Calculated properties

At the rev-vdW-DF2 level, the sublimation Al2(C9H14N2)2(Me)2(s) → Al2(C9H14N2)2(Me)2(g) (C9H14N2 has SMILES CC(C)(C)[N-]Cc1ccc[n-]1) (molecular crystal in the P21/c structure, primitive cell of 4 formula units) (remark: this method missed its lab check on differences between like compounds; this functional's sublimation energies depend on the pseudopotentials) shows a vibrationless sublimation energy Δ_subE at 0 K of 143.0 kJ mol⁻¹, a ΔH_sub(298 K) estimated as ΔE_static − 2RT of 138.0 kJ mol⁻¹, an intermolecular cohesive energy (molecules fixed in their crystal conformation) of 153.8 kJ mol⁻¹ and a conformational energy change from the in-crystal to the relaxed gas-phase geometry of -10.9 kJ mol⁻¹.